{"compound": "α-cristobalite SiO2(101) slab with 4.9 single Si–OH groups per square nanometer of surface", "system": "reaction O-Si(NMe2)3* + H2O → O-Si(NMe2)2(OH)* + HNMe2 (co-reactant's ligand exchange; following O-H* + Si(NMe2)4 → O-Si(NMe2)3* + HNMe2; the grafted Si is bonded to one O of the surface), cell area 1.63 nm²", "method": "RPBE//r2SCAN+rVV10", "remark": "r2SCAN+rVV10 missed its lab check on barriers", "energy barrier relative to the adsorbed reactants [eV]": 1.39, "TS energy relative to isolated reactants [eV]": 1.06, "activation barrier for the reverse reaction, starting from the adsorbed products [eV]": 1.79}
{"compound": "Ge(110) with a monolayer of H (one on each outermost Ge atom)", "system": "etch step (*Ge)(*GeH)2GeH + HF(g) + H2O(g) → (*GeH)2GeHF + *GeH + H2O(g) (HF breaking the Ge-Ge back bond, with H2O as the proton's relay), cell area 1.36 nm²", "method": "RPBE//r2SCAN+rVV10", "remark": "r2SCAN+rVV10 missed its lab check on barriers", "activation barrier relative to the adsorbed reactants [eV]": 1.85, "TS energy relative to isolated reactants [eV]": 1.59, "E_a,rev (from adsorbed products) [eV]": 0.83, "maximum energy increase from any state to any later state along the reaction path, counting desorption [eV]": 1.85}